Simulation summary

According to r²SCAN+rVV10, the band of the N-H stretch of weakly hydrogen-bonded NH2 bonded to Hf and Si (the lower in wavenumber of 2 such; one mode per cell) at the reacting site after the step N-H* + HfBr4 → N-HfBr3* + HBr on β-Si3N4(0001) surface terminated with 6.0 NH2 and 6.0 NH per nm² (A_cell = 1.5 nm²) (remark: not checked against measurements; the product may have lower forms) has an IR intensity per cell with the field normal to the surface of 41 km/mol.
According to PBEsol ΔSCF on r²SCAN geometries, Y on La's site next to a vacancy of O in hexagonal La2O3 (P-3m1) (charge +2, on the O site with 4 La at 2.37 to 2.45 Å, atom: Y with 6 O at 2.26 to 2.39 Å, part of the defect) (remark: such values missed their lab check, which had only other elements) has an Y 3d core-level shift with respect to Y_La in the 0 charge state of -0.10 eV.
At the RPBE//r²SCAN+rVV10 level, the reaction Hf(CH3)* + 3 F* → Hf vacancy + HfF3(CH3)(g) at a top Hf atom (originally bonded to 6 F) on HfF4(-111) (1.78 nm² cell) (remark: not checked against measurements) shows an E_des of the etch product of 0.97 eV.
At the RPBE//rev-vdW-DF2 level, the reaction Ni(dmap)2(g) + 2 SiH4(g) → NiSi2(s) + Hdmap(g) + CH3N(CH3)CH2C(CH3)O(g) + 4 H2(g) (Hdmap: 1-dimethylamino-2-propanol, dmap: 1-dimethylamino-2-propoxide) (remark: this method missed its lab check, putting depositions too far uphill) shows an electronic reaction energy ΔEr of -1.53 eV, a reaction free energy at 200 °C with each gas at 1 bar of -3.83 eV, a reaction free energy at 300 °C with each gas at 1 bar of -4.26 eV and a reaction free energy at 400 °C with each gas at 1 bar of -4.71 eV.
At the PBEsol ΔSCF on r²SCAN+rVV10 geometries level, a C atom (in C9H24HfN3; bonded to 3 H and N; one of 3 alike) of the adsorbed product of the step Hf(NEtMe)4 → Hf(NEtMe)3* + NEtMe* on pristine monoclinic ZrO2(-111) (adsorption density 0.75 nm⁻²) (remark: not checked against measurements; the product may have lower forms) shows a core-level C 1s binding-energy shift relative to C bonded to 3 H and N in gaseous Hf(NEtMe)4, a mean over 4 such atoms of -0.22 eV.
At the DFT (PBEsol) level, Y at the Σ3 (111)[1-10] symmetric tilt grain boundary in bcc Mo (one solute atom per 0.69 nm²) (remark: the same calculation in r2SCAN missed its lab check) shows an E_seg at the most favorable segregation site, relative to a substitutional site in bulk Mo (negative if bound) of -1.17 eV.
At the r2SCAN meta-GGA level, C_Al–Ga_Al in corundum (Al2O3) (charge +2, C1 symmetry, local vibrational mode: the 2nd highest of 3) (remark: its lab check passed, but had no case like this; a nearby empty level may soften the modes too much) shows a harmonic vibrational frequency shift on substituting ¹³C for the defect's ¹²C of -40.4 cm-1.
At the RPBE//rev-vdW-DF2 level, the reaction AlH2(Me-amd)* → AlH(Me-amd)* + H* on Al/Cu-terminated η2-CuAl(001) (axes b < c < a) (Me-amd: N,N'-dimethylacetamidinate) (remark: this method puts whole depositions too far uphill) shows a reaction energy E_rxn, non-interacting separate adsorbates of -0.27 eV.
At the r2SCAN meta-GGA level, Ti at the Rh(111)/TiN(001) coincidence interface (interfacial solute density of one atom per 1.00 nm², 16:11 surface cells in coincidence at 4.3°, TiN side strained by 2.4% and -0.8%) (remark: this method missed its lab check; an idealized interface, with no sites tried inside the TiN; the host has moments that may be an artifact) shows a Rice-Wang ΔW_sep per solute, solute retained on the cleaved TiN surface (< 0 embrittling) of 4.89 eV and a change in work of separation per unit area, solute on the TiN fracture surface of 0.78 J/m².
At the PBEsol on r²SCAN geometries level, the point defect Ru_Au in AuAl2 intermetallic (Fm-3m) (remark: not checked against measurements) shows a defect formation energy of dissolved Ru, chemical potentials fixed by bulk Ru and bulk Au of 0.39 eV.
At the HSE06 + transition-state theory with r²SCAN prefactors level, amorphous gallium zinc oxide (Ga:Zn = 2:1 in atomic ratio) with interstitial chlorine (per-site values, averaged) (remark: a learned potential made the glass; not checked against measurements; a lower hop is often missed; one hop doesn't show how mobile it is) shows a log10 Γ for the lowest-barrier hop of Cl to another site, Γ in s⁻¹, q = -1, 100 °C of -5.0, a log10 Γ for the lowest-barrier hop of Cl to another site, Γ in s⁻¹, q = -1, 250 °C of 0.0 and a log10 Γ for the lowest-barrier hop of Cl to another site, Γ in s⁻¹, q = -1, 400 °C of 2.8.
According to ωB97X-D3(BJ), the product complex of the gas-phase protolysis TiH2Br2 + H2 → TiH3Br + HBr (singlet) has an entropy relative to the separated reactants at 298 K and 1 bar of -100.5 J/(mol K) and a total Hirshfeld charge of the reactant 1 fragment of 0.01 e.